{"compound": "gaseous InMe3(NMe3)", "system": "name: trimethyl(trimethylamine)indium", "method": "ωB97M-V//ωB97X-D3(BJ)", "remark": "the ion is at best metastable", "In 5p share of the extra electron's orbital in the fragmented anion [%]": 49, "In 5s share of the extra electron's orbital in the fragmented anion [%]": 19, "C 2p share of the extra electron's orbital in the fragmented anion [%]": 10, "H 1s share of the extra electron's orbital in the fragmented anion [%]": 6, "C 2s share of the extra electron's orbital in the fragmented anion [%]": 4, "share of the extra electron's orbital in the fragmented anion that lies outside the free atoms' occupied shells [%]": 11}
{"compound": "gaseous InH3(PH3)", "system": "name: trihydrido(phosphine)indium", "method": "ωB97M-V//ωB97X-D3(BJ)", "In 5p share of the extra electron's orbital in the fragmented anion [%]": 74, "In 5s share of the extra electron's orbital in the fragmented anion [%]": 13, "H 1s share of the extra electron's orbital in the fragmented anion [%]": 9, "root-mean-square radius of the extra electron's orbital in the fragmented anion [Å]": 2.2}
{"compound": "gaseous InH3(NHMe2)", "system": "name: (dimethylamine)trihydridoindium", "method": "ωB97M-V//ωB97X-D3(BJ)", "remark": "the ion is at best metastable", "In 5p share of the extra electron's orbital in the fragmented anion [%]": 74, "In 5s share of the extra electron's orbital in the fragmented anion [%]": 13, "H 1s share of the extra electron's orbital in the fragmented anion [%]": 10, "root-mean-square radius of the extra electron's orbital in the fragmented anion [Å]": 2.2}
{"compound": "gaseous InH3(NH3)", "system": "name: amminetrihydridoindium", "method": "ωB97M-V//ωB97X-D3(BJ)", "In 5p share of the extra electron's orbital in the fragmented anion [%]": 74, "In 5s share of the extra electron's orbital in the fragmented anion [%]": 13, "H 1s share of the extra electron's orbital in the fragmented anion [%]": 10, "root-mean-square radius of the extra electron's orbital in the fragmented anion [Å]": 2.2}